DFT results

- HfSTe [P3m1], Bi substituting for Te, 1 in 9: DFT-LDA (remark: doubtful: it includes the strain energy of another functional's geometry) substitution energy 1.31 eV
- MgCdSSe [P3m1], Cu-on-Mg substitution, 1 in 9: SevenNet-0 (machine-learned potential) substitution energy 2.65 eV
- GeSi5 [P2/m], N-on-Ge substitution, 1 in 4: r2SCAN meta-GGA (remark: doubtful: it includes the strain energy of another functional's geometry) substitution energy 1.16 eV
- HfSi4C5 [I-4], N substituting for C (next to 4 Si), 1 in 20: MACE-MPA-0 (machine-learned potential) substitution energy -1.87 eV
- TaNbC2 [R-3m], vanadium-on-Nb substitution, 1 in 7: GGA-PBEsol substitution energy 0.54 eV
- Hg4Se3Te [P3m1], Ag-on-Hg substitution (site 1 of 4), 1 in 16: GGA-PBEsol substitution energy 0.37 eV
- Mo2SeTe3 [P3m1], Bi-on-Se substitution, 1 in 4: PET-MAD-S 1.6 (machine-learned potential) (remark: doubtful: it includes the strain energy of another functional's geometry) substitution energy 1.68 eV
- HfPtSi2 [Pmn21], Ge-on-Si substitution (next to 3 Hf, 4 Pt and 3 Si), 1 in 16: rev-vdW-DF2 (remark: doubtful: it includes the strain energy of another functional's geometry) substitution energy 0.55 eV